First-principles data

DFT (PBEsol) run on monoclinic Al₂GaP₂Sb (Cm), (010)-oriented surface, 8.0 Å slab finished: calculated band-gap energy = 1.0 eV
r2SCAN meta-GGA run on Ni3InAl2 (P4/mmm), (110) surface, 8.3 Å film finished: surface energy σ = 1.4 J/m^2
HSE06 hybrid DFT run on orthorhombic CaO₂Zn (Pnma), (001)-oriented surface, 5.3 Å slab finished: ⟨dNN⟩ = 1.960 Å, slab thickness d between the centres of the outermost atoms = 4.329 Å, minimum interatomic distance = 1.851 Å
vdW-DF3-opt1 run on Ba3HfZr2P6 (C2/m) finished: formation energy per atom = -1.2 eV per atom
BEEF-vdW run on rhombohedral CoCu₆ (R3̄m), (0001)-oriented surface, 14.4 Å slab finished: work function = 5.0 eV
DFT (PBEsol) run on tetragonal CoIr₄Ru₄ (I4/mmm) finished: lattice constant a = 7.996 Å, unit-cell parameter c = 3.751 Å, ρ_calc = 17.06 g/cc, ⟨dNN⟩ = 2.637 Å, minimum interatomic distance = 2.618 Å
r2SCAN meta-GGA run on tetragonal AuTi₄Zn (P4/mmm), (110)-oriented surface, 8.5 Å slab finished: work function = 4.3 eV
r2SCAN meta-GGA run on hexagonal Ni₂RhSc₃Sn₃ (P6̄2m), (101̄0)-oriented surface, 12.6 Å slab finished: surface energy σ = 1.6 J/m^2